First-principles data

Calculations on CsMgRhCl6 (P312) with DFT-PBEsol yield a calculated band gap of 1.91 eV.

Calculations on CInSc$_2$ (R-3m, #166) with TM yield a calculated band gap of 0.00 eV.

Calculations on C$_2$CrMoVW (P4mm, #99) (on the lattice of NbMoVCrC2) with optB88-vdW yield a calculated band gap of 0.00 eV.

With DFT-HSE06, we obtain for Li3BrI2 (Imm2) a calculated band gap of 5.35 eV.

With TASK, we obtain for Br$_6$InLiNa$_2$ (R3, #146) a calculated band gap of 4.32 eV.

With DFT (LDA), we obtain for Rh2O3(II)-type Ga$_2$O$_3$ (+2% biaxial strain in the (100) plane) a calculated band gap of 2.30 eV. In the lab, unstrained Ga2O3 (monoclinic, C2/m) shows a band gap of 4.9 eV.

With DFT-r2SCAN, we obtain for CaCrF$_6$In (P312, #149) (on the lattice of CaInVF6) a calculated band gap of 3.00 eV.

With HISS, we obtain for BiCePd (P6$_3$/mmc, #194) a calculated band gap of 0.00 eV.

Calculations on Al$_3$As$_2$Ga$_2$P$_3$ (R3m, #160) (+0.5% biaxial strain in the (0001) plane) with HSEsol yield a calculated band gap of 1.85 eV.

With B3LYP, we obtain for ordered MgS$_{0.5}$Te$_{0.5}$ (R3m, #160) a calculated band gap of 2.79 eV.

With r2SCAN+rVV10, we obtain for AlNi$_2$Ti (P4/mmm, #123) a calculated band gap of 0.00 eV. In the lab, AlNi2Ti (Heusler, Fm-3m) shows a band gap of 0 eV (a metal, no gap).

Calculations on Hg$_7$Sn (Fm-3m, #225) with DFT (LDA) yield a calculated band gap of 0.00 eV.

Calculations on Ga$_4$N$_3$P (R3m, #160) with DFT-HSE06 yield a calculated band gap of 0.00 eV.

With DFT-PBEsol, we obtain for AlN$_3$ScY (P-3m1, #164) (on the lattice of ScInAlN3) (remark: doubtful: the gap is so narrow that the bands may be crossed or inverted) a calculated band gap of 0.02 eV.

Calculations on Cl$_6$Cs$_2$HgSn (R-3, #148) with HSEsol yield a calculated band gap of 1.25 eV.

Calculations on ZrSe2Cl2 (P-1) with HISS+SOC yield a calculated band gap of 2.46 eV.